Q: What does r2SCAN give for monoclinic Ta3Ni4Ir3Pt2 [C2/m, monoclinic]?
A: The magnetization M is 0.0 μ_B/atom.

Task: estimate the r2SCAN0 result for BeThF6 [Fm-3m].
Answer: magnetization M 0.0 μ_B/atom

Task: estimate the r2SCAN+rVV10 result for rhombohedral RbCrS2 [R-3m, rhombohedral] (remark: the magnetic order is undecided).
Answer: magnetization M 0.8 μ_B/atom

Task: estimate the r2SCAN result for orthorhombic calcium bismuth tantalate [Fmm2, orthorhombic].
Answer: magnetization M 0.0 μ_B/atom

Q: What does r2SCAN+rVV10 give for orthorhombic Nd(OH)3·H2O [Pnma, orthorhombic] (remark: 4f moments left out)?
A: The magnetization M is 0.0 μ_B/atom.

Task: estimate the r2SCAN result for hexagonal beryllium difluoride [P6_3/mmc, hexagonal].
Answer: magnetization M 0.0 μ_B/atom

Task: estimate the r2SCAN result for tetragonal Pd3Bi [I-4, tetragonal].
Answer: magnetization M 0.0 μ_B/atom

Task: estimate the r2SCAN result for cubic Li3Lu4Pt4Si4 [P-43m, cubic].
Answer: magnetization M 0.0 μ_B/atom

Q: What does r2SCAN+D4 give for monoclinic Lu2Ag2OSe3 [P2_1, monoclinic]?
A: The magnetization M is 0.0 μ_B/atom.

Task: estimate the r2SCAN+D4 result for monoclinic GeBr3 [C2/m, monoclinic].
Answer: magnetization M 0.0 μ_B/atom

Q: What does r2SCAN+rVV10 give for Cs2Hg3I8 [Cm]?
A: The magnetization M is 0.0 μ_B/atom.

Q: What does vdW-DF3-opt2 give for demicheleite-(I) (bismuth sulfide iodide) [Pnma, orthorhombic]?
A: The magnetization M is 0.0 μ_B/atom.